Q: What does r2SCANh give for Li2Cr2B4O12H3 (P1, triclinic)?
A: The calculated least direct gap is 1.66 eV, the density is 3.55 g/cm³ and the energy above competing phases is 77 meV/atom.

Task: estimate the HSE06 result for GdBrCl (R3m, rhombohedral).
Answer: calculated least direct gap 1.67 eV

Task: estimate the r²SCAN result for Ca3Y2Sb4 (P-1).
Answer: calculated least direct gap 0.17 eV

Q: What does r2SCAN+rVV10 give for HfSc2MnSe6 (Fdd2, orthorhombic)?
A: The calculated least direct gap is 1.02 eV.

Q: What does HSE06 give for W7Ag26O34 (P2, monoclinic)?
A: The calculated least direct gap is 1.46 eV, the density is 7.33 g/cm³ and the energy above competing phases is 27 meV/atom.

Task: estimate the HSE06 result for AlYCO (P63mc, hexagonal).
Answer: calculated least direct gap 3.11 eV

Q: What does HSE06 give for Be7Mg5As8 (P21/m, monoclinic)?
A: The calculated least direct gap is 1.73 eV.

Task: estimate the r²SCAN result for SrSb2Te4 (P21/m, monoclinic).
Answer: calculated least direct gap 0.74 eV

As measured, AuCsBr3 (distorted perovskite, I4/mmm) has an optical gap of 1.6 eV (optical reflectivity).
Task: estimate the HSE06 result for AuCsBr3 (C2/m, monoclinic).
Answer: calculated least direct gap 1.78 eV

Task: estimate the HSE06 result for C6N4Se2Cl2 (P42/m).
Answer: calculated least direct gap 1.07 eV

Task: estimate the HSE06 result for B2O3 (Cc).
Answer: calculated least direct gap 9.78 eV

Task: estimate the r²SCAN result for SrGa2Si2O8 (P21/c).
Answer: calculated least direct gap 4.77 eV